## thermal ALD recipe for Ru on Ru(0001) that doses (η4-buta-1,3-diene)(η6-ethylbenzene)ruthenium(0), O<sub>2</sub> and H<sub>2</sub> in that order, doses: 10 Pa for 2 s then 100 Pa for 10 s then 100 Pa for 10 s, with 5 s purges, PhEt: ethylbenzene
a mean-field microkinetic model on r2SCAN+rVV10//rev-vdW-DF2 (worse than guessing on published processes) results
remark: this model missed its lab check; the precursor already loosens a ligand as it lands; the model has no sink for the precursor's carbon, so any that stays limits growth; self-limited growth
net Ru growth per cycle (200 °C): 1.7 atoms/nm²
net Ru growth per cycle (300 °C): 1.7 atoms/nm²
net Ru growth per cycle (400 °C): 1.7 atoms/nm²

## thermal ALD of RuSi on Ru/Si-terminated CsCl-type RuSi(110) from [RuCl2(CO)3]2, then SiH4, then H2, doses: 10 Pa for 2 s then 100 Pa for 10 s then 100 Pa for 10 s, with 5 s purges
a mean-field microkinetic model on RPBE//rev-vdW-DF2 (worse than guessing on published processes) results
remark: this model missed its lab check; growth from the precursor alone may be false; the model has no sink for the precursor's carbon, so any that stays limits growth; some by-products' volatility is assumed; self-limited growth, off the film's composition
net Ru growth per cycle (100 °C): 4.8 atoms/nm²
net Si growth per cycle (100 °C): 7.2 atoms/nm²